Computed values

With rVV10, we obtain for Mg2Sn2Se3Te (Amm2, orthorhombic) an average volume per atom of 27.8 Å3/atom. Calculations on CaCoRuGe2 (F222, orthorhombic) (F222 order) with DFT (PBEsol) yield an average volume per atom of 16.8 Å3/atom. With PET-OMat-S (machine-learned potential), we obtain for Zr4MnCu (P4/mmm, tetragonal) an average volume per atom of 18.9 Å3/atom. Calculations on CrPt5 (Pm) (-1.2% uniaxial strain along [010]) with hybrid DFT (HSE06) yield an average volume per atom of 15.1 Å3/atom.